Sc2NiAuC (P4/mmm); DFT-r2SCAN; field gradient Vzz (Sc): -8.05 ×10²¹ V/m²; field gradient's asymmetry (Sc): 0.06; quadrupole coupling size (Sc): 42.8 MHz; highest NQR line (Sc): 9.17 MHz; field gradient Vzz (Ni): -5.48 ×10²¹ V/m²; field gradient's asymmetry (Ni): 0.00
4H-SnSe₂; r²SCAN+rVV10; field gradient Vzz (Sn): 0.017 ×10²¹ V/m²; field gradient's asymmetry (Sn): 0.00